Task: estimate the r²SCAN result for ReAuP4 [C2/m].
Answer: formation energy per atom -0.23 eV per atom

Task: estimate the HSE result for Tl3YF6 [Fm-3m].
Answer: formation energy per atom -2.72 eV per atom

Task: estimate the r²SCAN result for P3SeY4 [Pm-3m].
Answer: formation energy per atom -1.97 eV per atom

Q: What does r2SCAN+rVV10 give for CsCu2S2 (cesium copper sulfide) [I4/mmm]?
A: The formation energy per atom is -0.73 eV per atom.

Task: estimate the r²SCAN result for NiCuAl2Si2 [I-42d].
Answer: formation energy per atom -0.34 eV per atom

Task: estimate the r2SCAN+rVV10 result for P2SiTl2 [Ibam].
Answer: formation energy per atom -0.02 eV per atom

Task: estimate the GGA-PBEsol result for Sr2Mg3PdZn4 [Pmm2].
Answer: formation energy per atom -0.26 eV per atom

Task: estimate the r²SCAN result for Li9Al4Sn5 [P-3m1].
Answer: formation energy per atom -0.20 eV per atom

Task: estimate the r2SCAN+rVV10 result for RhTe6Cl3 [R-3c].
Answer: formation energy per atom -0.49 eV per atom

Task: estimate the r2SCAN+rVV10 result for F2O4SSn2 [P2].
Answer: formation energy per atom -1.76 eV per atom

Q: What does r²SCAN give for the Ti-W-Tc compound Ti2W4Tc [Cmmm]?
A: The formation energy per atom is -0.16 eV per atom.

Task: estimate the r2SCAN+rVV10 result for half-Heusler CuMgSb.
Answer: formation energy per atom -0.33 eV per atom

Task: estimate the r²SCAN result for Li2NiCuP2 (lithium nickel copper phosphide) [P-4m2].
Answer: formation energy per atom -0.43 eV per atom

Q: What does r²SCAN give for Pt3Si (platinum silicide) [I4/mcm]?
A: The formation energy per atom is -0.49 eV per atom.
As measured, Pt3Si (phase not stated) has a formation enthalpy of -211 kJ/mol, or -0.546 eV/atom (298 K).

Task: estimate the r²SCAN result for LuPd2Au [I4/mmm].
Answer: formation energy per atom -0.87 eV per atom

Task: estimate the r²SCAN result for Nb5SSe [I4mm].
Answer: formation energy per atom -0.59 eV per atom